Simulation summary

Task: estimate the r²SCAN result for V3Mn2Al2 in R-3m.
Answer: normalized volume derivative of the magnetic moment, (V/M)(dM/dV) 1.75 and bulk modulus of elasticity 115 GPa

Q: What does r²SCAN give for La$_{6}$RuRhPt$_{2}$ in R3 (remark: metallic, and in good metals electrons carry most of the heat)?
A: The B/G is 2.63, the speed of sound (longitudinal) is 2.85 km/s, the transverse elastic wave velocity v$_{t}$ is 1.43 km/s, the Debye-averaged speed of sound is 1.61 km/s, the T$_{Debye}$ is 153 K and the κ$_{min}$ is 0.33 W/(m·K).

Q: What does r2SCAN+rVV10 give for BaCaPBr in R3m?
A: The electron effective mass in the ab plane is 0.49 m_e and the electron mass parallel to the c-axis is 0.51 m_e.

Task: estimate the r²SCAN result for Y$_{2}$MnFeGe$_{2}$C in Cm (remark: metallic, and in good metals electrons carry most of the heat).
Answer: B/G 1.56, speed of sound (longitudinal) 5.38 km/s, transverse elastic wave velocity v$_{t}$ 3.16 km/s, Debye-averaged speed of sound 3.51 km/s, T$_{Debye}$ 407 K and κ$_{min}$ 0.99 W/(m·K)